{"formula": "Ga2Al4N5P", "sg": "P3m1", "xc": "BEEF-vdW", "ΔHf [eV/atom]": -0.82}
{"formula": "SrCaMg4Al2Sn2", "sg": "Amm2", "xc": "BEEF-vdW", "ΔHf [eV/atom]": -0.27}
{"formula": "SrPdP", "sg": "P-6m2", "xc": "RPA@r2SCAN", "ΔHf [eV/atom]": -1.04}
{"formula": "AgPt2Cu", "sg": "Pmmm", "xc": "SevenNet-0 (machine-learned potential)", "ΔHf [eV/atom]": -0.04}